DFT results

Formula	Symmetry	System	Theory	Remark	Result
Cu3Ag4AuAl	Cm	-	SG4	doubtful: it includes the strain energy of another functional's geometry	energy of mixing from Ag4Au4Al and Cu4Ag4Al in the Cm structure -6.925 meV/atom
Pd3CuGa2	P4/mmm	(110) surface, 4.4 Å film	r2SCAN	-	density of states within about 0.2 eV of the Fermi level 0.414 states/eV per atom
Sc3Ru3BP2	No. 189	-	LDA	-	density of states within about 0.4 eV of the Fermi level 0.276 states/eV per atom
Li2BaMnV2O8	P-3	neutral V-on-Li antisite, 42-atom cell, from the pure elements	r2SCAN+rVV10	doubtful: it includes the strain energy of another functional's geometry	formation energy 2.3 eV
V3S4	No. 12	-	TM	-	density of states within about 0.4 eV of the Fermi level 0.431 states/eV per atom; spin polarisation near the Fermi level 17.88 %; largest spin moment on one atom 1.750 μB
Ba7GaBi2O2	No. 139	(001) face, 14.4 Å film	optPBE-vdW	doubtful: it includes the strain energy of another functional's geometry	surface energy 0.4 J/m²
delafossite CuAlO2	No. 166	substitutional Be on the Al site, 1 in 7	OFR2	-	net spin moment of the cell 1 μB; largest spin moment on one atom 0.128 μB
InAl2P2As	I-4m2	(100) surface, 6.0 Å film	HSE06	-	electron affinity 4.7 eV
ThTlAuS3	No. 63	-	PET-OMat-S (machine-learned potential)	-	shear modulus (Hill average) 11.38 GPa; Young's modulus (Hill average) 29.64 GPa; highest zone-centre vibration of the computed cell 325.4 cm⁻¹; Poisson's ratio (Hill average) 0.302; longitudinal speed of sound in a polycrystal 2.338 km/s; transverse speed of sound in a polycrystal 1.245 km/s
Al4B4N7P	No. 6	-	r2SCAN	-	density of states within about 0.4 eV of the Fermi level 0.097 states/eV per atom
Zr2CoSi	No. 26	(010) face, 5.3 Å film	r2SCAN	-	surface energy 2.2 J/m²
ZrTi3Ge2	No. 107	neutral missing Zr atom, 30-atom cell, from the pure elements	PET-OMat-S (machine-learned potential)	-	formation energy 3.8 eV